First-principles data

bare Mo(110), surface Mo atom (bonded to H and 10 Mo, and to 2 C of the adsorbate; 0.1 Å above the adsorbate-free surface's top heavy atom) beside reacted GaEt3 (split into C4H10Ga (on Mo) and C2H5 (on Mo)), coverage 0.89 per nm² by r²SCAN ΔSCF on r²SCAN+rVV10 geometries (remark: its lab check passed, but had no case like this; other products may be lower) -> core-level Mo 3d5/2 binding energy (from the Fermi level, calibrated to one measured line) 227.86 eV, core-level Mo 3d5/2 binding-energy shift (relative to the substrate's own line) -0.03 eV, initial-state part of the Mo 3d5/2 shift (relative to the substrate's own line) 0.04 eV, final-state (screening) part of the Mo 3d5/2 shift (relative to the substrate's own line) -0.07 eV